## clean NiAl(110), surface Ni atom (bonded to 6 Al and 4 Ni, and to Cl of the adsorbate; 0.1 Å below the adsorbate-free surface's top heavy atom; one of 2 alike) beside adsorbed atomic Cl, θ = 1.08 nm⁻²
r2SCAN on r2SCAN+rVV10 geometries results
Bader charge of Ni (ground state): -1.36 e
Bader charge of Ni (with the core hole, counting its charge): -0.59 e

## OsSi (space group Pm-3m), Os vacancy
LAK + defect scattering theory results
remark: not checked against measurements; may not be converged with the cell's size; spin-orbit coupling would change it
residual resistivity in the dilute limit: 4.73 μΩ cm per at.%

## aqueous cleavage of the Ge-Si bond of Ge(OSiH3)(SiH3)2-SiH3 (a cluster model of SiGe under its native oxide) by HF, microsolvated by 3 additional H2O, c(etchant) = 1 mol/L, direct path without an adduct
PBE0-D3(BJ)/SMD//B3LYP-D4 results
remark: this method missed its lab check
Gibbs energy of the reactant complex relative to the separated reactants (25 °C): 26.6 kJ/mol
Gibbs energy of the transition state relative to the separated reactants (Ge-F forms, Ge-Si breaks and 3 H transfers, 25 °C): 154.7 kJ/mol
Gibbs energy of the product complex relative to the separated reactants (25 °C): 25.0 kJ/mol

## a-HfO2 slab with 6.7 surface OH per nm², reaction HfCl4 → HfCl3* + Cl* at a full inhibitor layer of iodoethane (bound by EtI → C2H5* + I*; 1.7 per nm²), 1.19 nm² periodic slab, gas held at 10 Pa
transition-state theory on optB88-vdW//r2SCAN+rVV10 results
remark: not checked against measurements; one patch of a glass that a learned potential made; with estimated vibrations
log10 of the rate constant of the reaction from the adsorbed state in s⁻¹ (250 °C): 2.2

## fluorinated β-Ga2O3(010), with 11.6 F per nm², reaction Ga(SCH3)2* + F* → Ga vacancy + GaF(SCH3)2(g) at a top Ga atom (originally bonded to 3 F and 2 O), 1.37 nm² cell
ωB97M-V//r2SCAN+rVV10 results
remark: not checked against measurements; a state may be metastable; the surface is metastable, as it has a lower form
desorption energy of the etch product: 5.51 eV

## gaseous MoCp(OMe)2, name: (cyclopentadienyl)dimethoxomolybdenum
ωB97M-V//ωB97X-D3(BJ) results
remark: spin-contaminated
Mo 4d share of the orbital emptied by vertical ionization: 71 %
O 2p share of the orbital emptied by vertical ionization: 15 %
C 2p share of the orbital emptied by vertical ionization: 8 %
root-mean-square radius of the orbital emptied by vertical ionization: 1.5 Å

## bare W(110) versus amorphous SiO2 with 4.1 OH per nm², initial uptake of HfI4 after the inhibitor acetic acid (100 Pa; a layer with a one-molecule gap in each cell wherever it stays), precursor at 10 Pa
transition-state theory on r2SCAN+rVV10 (no better than guessing on published processes) results
remark: this method missed its lab check on sticking probabilities; first steps on ideal surfaces, not a film's selectivity; one patch of a glass that a learned potential made; the limits are for a further step that takes 1 s or no time; the reference surface relaxed to a lower form; the slab has a lower form; this approach missed its lab check on selectivity; uptake on SiO2 may be too high; uptake on W(110) is rough
lower limit of log10 of the uptake rate on W(110) over that on SiO2 (150 °C): -29.7
lower limit of log10 of the uptake rate on W(110) over that on SiO2 (250 °C): -27.5
upper limit of log10 of the uptake rate on W(110) over that on SiO2 (150 °C): -18.4
upper limit of log10 of the uptake rate on W(110) over that on SiO2 (250 °C): -16.0

## InGaZnO4 (space group P2/m), Tc on Ga's site, Ga and Zn ordered in rows, charge +3, spin 1/2, about Cs symmetry, nucleus: O with 1 Tc at 1.84 Å and 3 In at 2.34 to 2.38 Å, 1.84 Å from the atom with the most spin
r2SCAN on HSE06 geometries results
remark: in a test radical the isotropic part was over 25% off the all-electron value
isotropic ¹⁷O hyperfine coupling a: -9.24 MHz
axial ¹⁷O hyperfine coupling b (A∥ = a + 2b): -14.9 MHz

## SiO2/4H-SiC stack with (0001) and (000-1) interfaces (model 2), Si atom (bonded to 3 C at 1.98 to 2.00 Å; 0.0 Å from the defect's centre; 0.5 Å into the 4H-SiC from the interface at the Si face (0001) of 4H-SiC) at a Si dangling bond (backed by three C) (charge -1; 0.5 Å into the 4H-SiC from the interface at the Si face (0001) of 4H-SiC) in a stack
r2SCAN ΔSCF on HSE06 geometries results
remark: atoms' shifts narrowly missed their lab check; one small model of the interface; the frozen core made Si's shifts 12% too large in test molecules
core-level Si 2p binding-energy shift (relative to the mean line inside the 4H-SiC without the defect): -2.25 eV

## CH2CN* dissociation into CH2* and CN* on the Al/Co-terminated CoAl(110) surface
rev-vdW-DF2 results
C-C distance in the transition state (breaking bond): 1.83 Å
magnitude of the transition state's imaginary frequency (rigid slab): 468 cm-1
net Bader charge on the adsorbate in the transition state: -1.44 e
zero-point correction to the forward barrier: -0.08 eV

## Si dangling bond back-bonded to three Si atoms near the interface of a Si(001)/SiO2/HfO2 stack, 0.6 Å into the Si from interface 4, the lower (001) face of Si against SiO2, total charge 0, reaction: Si-H + H2O → Si-OH + H2
HSE06 results
remark: one path at one site in one model; an end point may not be fully relaxed; the path dips below its start; the products have a lower arrangement; not checked against measurements
reaction energy (final less initial state): -0.06 eV

## reaction CH3C(CH)CHC(CH)CH3* + O* → CH3C(C)CHC(CH)CH3* + OH* on the Ru(10-15) surface
harmonic transition-state theory on r2SCAN+rVV10//rev-vdW-DF2 results
remark: the same calculation in rev-vdW-DF2 missed its lab check on barriers
log10 of the forward rate constant in s⁻¹ (200 °C, per site at unit coverages): 3.2
log10 of the forward rate constant in s⁻¹ (300 °C, per site at unit coverages): 4.9
log10 of the forward rate constant in s⁻¹ (400 °C, per site at unit coverages): 6.2
log10 of the backward rate constant in s⁻¹ (300 °C, per site at unit coverages): -0.8

## hydrogenated amorphous silicon carbonitride (a-SiCN:H, 39 at.% H, Si36N22C28H54 cell), reaction Si-N + H2S → Si-SH + H-N of one molecule with one Si-N bond, mean from a sample of 3 typical bonds
r2SCAN on r2SCAN+rVV10 geometries results
remark: barely checked against measurements; the glass is a bond-switching model; probably about 0.2 eV too low, to judge by coupled cluster on molecules; many such bonds gave no path; at some sites the attacked bond doesn't fully break; at some sites it includes a lasting rearrangement of the glass
transition-state energy (relative to the free gas and the empty glass): 1.90 eV

## a-GaZnO (Ga:Zn = 2:1), Zn atom (bonded to 4 O; 3.20 Å from the defect) at an O vacancy holding one H (charge +1; as H on metal; the missing O was bonded to 2 Ga and 2 Zn; nearest metals Ga at 1.8 Å, Zn at 2.1 Å, Ga at 2.4 Å, Zn at 2.6 Å and Ga at 3.4 Å)
HSE06 on r2SCAN geometries results
remark: such values missed their lab check; a learned potential made the glass
quadrupole coupling C_Q of ⁶⁷Zn: 33.3 MHz

## gaseous IrO2Br2, name: dibromodioxoiridium
B2GP-PLYP-D3(BJ)//ωB97X-D3(BJ) results
remark: not checked against measurements
anion vertical detachment energy: 4.70 eV

## initially clean Mo(100) after adsorption of 15.2 S atoms per nm², reaction S(g) → S(surface), A = 0.79 nm² per surface cell
rev-vdW-DF2//r2SCAN+rVV10 results
remark: r2SCAN+rVV10 missed its lab check; a rebuilt layer, which a real surface needn't reach; r2SCAN+rVV10's magnetism here may be an artefact
mean reaction energy (from zero up to this coverage): -5.36 eV

## amorphous indium gallium zinc oxide with an atomic ratio of In:Ga:Zn = 4:1:1, O atom (bonded to 2 In and 1 Ga; 2.55 Å from the defect) at interstitial H (charge -1; as a hydroxyl; nearest metals Ga at 2.3 Å, In at 2.4 Å, In at 2.6 Å, Zn at 2.7 Å and In at 2.7 Å)
r2SCAN results
remark: not checked against measurements; a learned potential made the glass; metals trap two of the electrons, and in HSE06 such forms are almost never as stable as charge +1; without the cell's charged background, about 0.2 eV higher per unit of positive charge; with the core hole its sign may differ
initial-state O 1s binding-energy shift (relative to its element's mean in the defect-free film): 0.11 eV
initial-state O 1s binding-energy shift (relative to the same atom without the defect): -0.12 eV

## isolated He⁰–Kr⁰ atom pair, lowest-lying state found, measured from the free-atom dissociation limit
scalar-relativistic CCSD(T) results
remark: the same calculation in r2SCAN missed its lab check on noble gases' repulsion below 80 eV
interaction energy (1.4 Å apart): 7.502 eV
interaction energy (1.5 Å apart): 5.426 eV
interaction energy (1.6 Å apart): 3.893 eV
interaction energy (1.8 Å apart): 1.962 eV
interaction energy (2 Å apart): 0.962 eV
interaction energy (2.2 Å apart): 0.458 eV

## (111)-oriented CoSi2 with a bare surface ending in the atomic planes Si, Co, Si, surface Si atom (bonded to 3 Co and 3 Si, and to N of the adsorbate; 0.1 Å below the adsorbate-free surface's top heavy atom) beside intact adsorbed pyridine, θ = 0.91 nm⁻²
RPBE ΔSCF on r2SCAN+rVV10 geometries results
remark: its lab check passed, but had no case like this
core-level Si 2p3/2 binding energy (from the Fermi level, calibrated to one measured line): 99.58 eV
core-level Si 2p3/2 binding-energy shift (relative to the substrate's own line): 0.09 eV

## amorphous In-Ga oxide (In:Ga = 3:1), O atom (of a hydroxyl; neighbours In at 2.14 Å (which has 5 O), In at 2.21 Å (5 O), In at 2.54 Å (6 O); H at 1.002 Å; 1.0 Å from the defect) at interstitial H (charge -1; as a hydroxyl; nearest metals In at 2.4 Å, In at 2.5 Å, In at 2.6 Å, Ga at 2.9 Å and In at 2.9 Å)
r2SCAN results
remark: such values missed their lab check; a learned potential made the glass; it may ionize in a larger cell; metals trap two of the electrons, and in HSE06 such forms are almost never as stable as charge +1
quadrupole coupling C_Q of ¹⁷O: 4.66 MHz
field-gradient asymmetry η: 0.60

## tetragonal molybdenum disilicide, Mo-site Ga
PBEsol results
remark: not checked against measurements
change in formation energy at a hydrostatic volume change of -1.5%: 102 meV
change in formation energy at a hydrostatic volume change of +1.5%: -108 meV
change in formation energy at -2% biaxial strain in the (001) plane: 320 meV
change in formation energy at +2% biaxial strain in the (001) plane: -497 meV
change in formation energy at -1% strain under uniaxial stress along [100]: 60 meV
change in formation energy at +1% strain under uniaxial stress along [100]: -89 meV

## amorphous Si2N2O with 1.7 NH2, 3.4 OH and 3.4 NH per nm², recoil ejection of NH2 from the surface, NH2 launched as a whole along the outward normal, its N having 1 bond to surface Si and lying 0.66 Å below the outermost atom, 1.18 nm² surface cell, T = 0 K
r2SCAN results
remark: a learned potential made the glass
length of its N-Si bond to the surface (before the kick): 1.71 Å
mean N-H bond length within the group (before the kick): 1.01 Å
total Bader charge of the group (before the kick): -0.76 e
Bader charge of the kicked N (before the kick): -1.63 e
mean Bader charge of the Si bonded to it (before the kick): 3.16 e

## a-Al2O3 slab with 7.2 surface OH per nm², reaction O-H* + AlMe2(OiPr) → O-AlMe(OiPr)* + CH4 (AlMe2(OiPr) = isopropoxodimethylaluminium) at a full inhibitor layer of bis(dimethylamino)dimethylsilane (bound by SiMe2(NMe2)2 + H* → SiC4H12N* + C2H7N; 1.8 per nm²), less one molecule per cell,, slab cell with a surface area of 1.11 nm²
HSE06-D3(BJ)//r2SCAN+rVV10 results
remark: not checked against measurements; one patch of a glass that a learned potential made; the slab has a lower form
transition-state energy (relative to the separated reactants): -1.91 eV
activation barrier (from the adsorbed state): 0.63 eV
shift of the transition-state energy by the inhibitor (inhibited less uninhibited surface, each at its best site): -0.03 eV
reaction energy (from the separated reactants to the adsorbed products): -3.53 eV
reaction energy (from the separated reactants to the separated products): -3.32 eV

## amorphous indium gallium zinc oxide with an atomic ratio of In:Ga:Zn = 3:1:1, O atom (bonded to 1 In, 1 Ga and 2 Zn; 3.25 Å from the defect) at interstitial H (charge +1; as a hydroxyl; nearest metals In at 2.6 Å, Zn at 2.7 Å, In at 2.7 Å, Ga at 2.7 Å and In at 2.8 Å)
r2SCAN results
remark: such values missed their lab check; a learned potential made the glass
quadrupole coupling C_Q of ¹⁷O: -3.54 MHz
field-gradient asymmetry η: 0.20

## beta-silicon nitride, Si-site Nb, overall spin moment 2 μB when the defect charge is -1, 1 μB when it is -2
r2SCAN + one-dimensional multiphonon theory with HSE06 coupling results
remark: such values missed their lab check badly, and real capture can be far faster
direct multiphonon capture cross-section at 300 K (electron capture at charge -1): 1.3e-17 cm²

## 4-atom Ta cluster on bare θ-TaN(0001), ending in Ta, minimum-energy configuration found, non-reacted with the surface
RPBE results
remark: the same calculation in r2SCAN+rVV10 missed its lab check
binding energy per atom against isolated adatoms (positive if bound): 0.65 eV
energy to detach one atom as an isolated adatom: 0.85 eV
energy per atom relative to the bulk metal: 0.65 eV
binding energy per atom against free atoms (positive if bound): 6.83 eV
energy to split into adsorbed clusters of 2 and 2 atoms: 0.85 eV

## Si(001)-2x1 with a chemisorbed H layer, band of the symmetric B-H stretch of BH2 bonded to two Ge (one mode per cell) at the reacting site after the step BH3(g) + H* → BH2* + H2(g) (at a surface Ge atom next to Ge), A_cell = 2.4 nm²
r2SCAN+rVV10 results
remark: the product may have lower forms
mean length of the stretching bonds: 1.200 Å
Cartesian force constant between the bond's two atoms (along the bond): 20.9 eV/Å²

## polar orthorhombic (Pca21) ZrO2 with N on 3.12% of the anion sites and H on 3.12% of the anion sites, stress-free, Zr32O60N2H2 cell, single domain, axis 1 the long one and 3 along the polarization as counted from fluorite
HSE06 results
remark: not checked against measurements
piezoelectric constant e33: -1.00 C/m²
piezoelectric constant e31: -1.76 C/m²
piezoelectric constant e32: -1.63 C/m²
piezoelectric constant e15: -0.28 C/m²
piezoelectric constant e24: 0.58 C/m²

## F on O's site in amorphous Ga-Zn oxide (Ga:Zn = 1:2), at an O site originally bonded to Ga at 1.82 Å, Zn at 1.92 Å, Zn at 1.99 Å
HSE06 results
remark: a learned potential made the glass; not checked against measurements; one site in one model; includes a lasting rearrangement of the glass
transition level below conduction band (+1/-1): -0.62 eV

## clean TiN(100), reaction phenol → OPh* + H* (by O-H scission, with the H going to the surface's N), 1.16 nm² periodic slab, gas held at 10 Pa
transition-state theory on rev-vdW-DF2//r2SCAN+rVV10 results
remark: this method missed its lab check on sticking probabilities; the product can fall back, so it assumes a further step that takes 1 s
log10 of the net rate per site in s⁻¹, ignoring competing reactions (150 °C): -0.5
log10 of the net rate per site in s⁻¹, ignoring competing reactions (250 °C): -3.1
log10 of the net rate per site in s⁻¹, ignoring competing reactions (350 °C): -4.7
log10 of the net rate per site in s⁻¹, ignoring competing reactions (450 °C): -5.9

## stack of two identically oriented WS2 monolayers gliding from the AbA BcB to the AbA CaC arrangement, P⊥ = 2 GPa, sites bottom → top, anions uppercase
LDA results
remark: the same calculation in r2SCAN+rVV10 missed its lab check
width of a shear domain wall (Frenkel-Kontorova model): 2.94 nm

## Al3Ru2 (space group I4/mmm), F interstitial defect, F incorporated from HF with loss of H2, at its preferred site coordinated to 3 Al and 1 Ru
r2SCAN results
remark: not checked against measurements
solution energy (without zero-point energy): 2.53 eV
solution energy (with zero-point energy): 2.47 eV